crystal	space group	case	functional	remark	electronic DOS in a window of about ±0.2 eV centered on the Fermi energy [states/eV per atom]
NbCo4Al5(110) surface	No. 123	4.0-Å-thick slab	MS1	doubtful	0.792
NbVMn2	-	(110) film, about 10 Å thick	BEEF-vdW	-	0.875
La8Al2Ge(001) surface	No. 12	6.7-Å-thick slab	HSE06	-	0.832
AgCu4(110) surface	No. 123	7.6-Å-thick slab	HSE06	-	0.251
Ca2Zn3(100) surface	No. 127	10.6-Å-thick slab	PBEsol	doubtful	0.677
Sc4ZrNi5	P4/mmm	(101) surface, 12.2 Å film	HSE06	-	0.541
BaSrPdAg(110) surface	No. 216	8.1-Å-thick slab	LDA	-	0.638
TiRu3RhAl3(110) surface	No. 99	4.2-Å-thick slab	PBEsol	-	1.270
AuAsTe	-	(010) thin film, roughly 8 angstroms thick, using the ordered phase's crystallographic axes, outermost arsenic atoms replaced by bismuth	HSE06	-	0.307
NbCu2	P6/mmm	(11-20) surface, 10.6 Å film	HSE12s+SOC	-	0.607
LaRhNiSnAs(100) surface	No. 129	4.3-Å-thick slab	LDA	-	0.722
V3Cu(010) surface	No. 65	9.7-Å-thick slab	optB88-vdW	-	1.130